{"formula": "trigonal Ni2 Sb1 Te1", "sg": "P-3m1", "xc": "r2SCAN+rVV10", "field gradient Vzz (Sb) [×10²¹ V/m²]": 12.8, "field gradient's asymmetry (Sb)": 0.00, "quadrupole coupling size (Sb) [MHz]": 168, "highest NQR line (Sb) [MHz]": 50.4, "field gradient Vzz (Te) [×10²¹ V/m²]": -12.8, "field gradient's asymmetry (Te)": 0.00}
{"formula": "tetragonal Br1 Eu1 O1", "sg": "P4/nmm", "xc": "r2SCAN+rVV10", "field gradient Vzz (O) [×10²¹ V/m²]": -1.57, "field gradient's asymmetry (O)": 0.00, "quadrupole coupling size (O) [MHz]": 0.975, "highest NQR line (O) [MHz]": 0.292, "field gradient Vzz (Br) [×10²¹ V/m²]": -6.51, "field gradient's asymmetry (Br)": 0.00}